DFT results

Task: estimate the HSE result for Dy$_2$RePt$_3$Si$_4$ (dysprosium rhenium platinum silicide) (space group P$\bar{4}$m2, no. 115).
Answer: net spin moment 1.0 μB/atom

Q: What does PBEsol+SOC give for CeSF (space group P4/nmm)?
A: The net spin moment is 0.3 μB/atom.

Task: estimate the r²SCAN result for VCo5Al2 (space group R-3m) (remark: doubtful).
Answer: net spin moment 0.9 μB/atom

Task: estimate the HSE result for Hf$_2$FeIn intermetallic (space group P4/mmm, no. 123).
Answer: net spin moment 0.2 μB/atom

Q: What does BEEF-vdW give for Co$_7$Ni intermetallic (space group P$\bar{6}$m2, no. 187) (on the lattice of Co7Pd)?
A: The net spin moment is 1.5 μB/atom.

Task: estimate the HSE result for CrAsSe (space group Pca21) (spins parallel).
Answer: net spin moment 1.0 μB/atom

Task: estimate the GGA-PBEsol result for Ce$_2$CuRuSi$_2$ (cerium copper ruthenium silicide) (space group P$\bar{4}$m2, no. 115).
Answer: net spin moment 0.2 μB/atom

Task: estimate the r2SCAN+D3(BJ) result for C$_{20}$H$_{12}$N$_4$NiS$_8$ (space group P$\bar{1}$, no. 2) (at 2 GPa).
Answer: net spin moment 0.0 μB/atom

Task: estimate the OFR2 result for Ce2Se2BrCl (space group P-4m2) (+2% uniaxial strain along [001], other dimensions held).
Answer: net spin moment 0.3 μB/atom

Task: estimate the MS0 result for W$_2$MoVTe$_8$ (tungsten molybdenum vanadium telluride) (space group P3m1, no. 156).
Answer: net spin moment 0.1 μB/atom

Q: What does GGA-PBEsol give for FeNi$_3$ intermetallic (space group P4/mmm, no. 123) (remark: not the ground state)?
A: The net spin moment is 0.1 μB/atom.
In experiments on Fe0.25Ni0.75 (Pm-3m), the saturation moment per atom is 1.22 μB (single crystal, 300 K, atomically ordered, volume magnetization).

Q: What does GGA-PBEsol give for TiCo2Al (space group P4/mmm)?
A: The net spin moment is 0.1 μB/atom.
In experiments on TiCo2Al (L2_1, Fm-3m), the saturation moment per atom is 0.175 μB.

Q: What does r²SCAN give for FeCo4In5 (space group P4/mmm)?
A: The net spin moment is 0.6 μB/atom.

Q: What does rev-vdW-DF2 give for ReWTe$_4$ (rhenium tungsten telluride) (space group P$\bar{3}$m1, no. 164)?
A: The net spin moment is 0.1 μB/atom.

Q: What does r2SCAN+rVV10 give for SnVMoS$_6$ (tin vanadium molybdenum sulfide) (space group P3m1, no. 156) (at 2 GPa)?
A: The net spin moment is 0.1 μB/atom.

Task: estimate the DFT-LDA result for C$_4$H$_{12}$Br$_4$FeP (space group F$\bar{4}$3m, no. 216) (at 2 GPa).
Answer: net spin moment 0.2 μB/atom

Q: What does rVV10 give for Fe$_3$SnS$_2$ (iron tin sulfide) (space group P6$_3$/mmc, no. 194)?
A: The net spin moment is 1.2 μB/atom.

Task: estimate the r²SCAN result for ErOH (space group F$\bar{4}$3m, no. 216).
Answer: net spin moment 1.0 μB/atom

Q: What does r²SCAN give for CaCoF$_5$ (calcium cobalt fluoride) (space group C2/m, no. 12) (-3% biaxial strain in the (001) plane, other dimensions held)?
A: The net spin moment is 0.0 μB/atom.

Task: estimate the BEEF-vdW result for Ru$_6$Cd$_5$P (ruthenium cadmium phosphide) (space group Immm, no. 71) (at 20 GPa).
Answer: net spin moment 0.1 μB/atom

Q: What does sX-LDA give for vanadium(III) bromide (space group C2/m, no. 12) (spins ferromagnetic)?
A: The net spin moment is 0.5 μB/atom.

Q: What does LAK give for OsCuC5N6O (space group I4mm)?
A: The net spin moment is 0.1 μB/atom.

Q: What does DFT-LDA give for Hf6P2TiZr (space group P4/mmm)?
A: The net spin moment is 0.0 μB/atom.

Task: estimate the DFT-LDA result for HfFeSb (space group P63mc).
Answer: net spin moment 0.3 μB/atom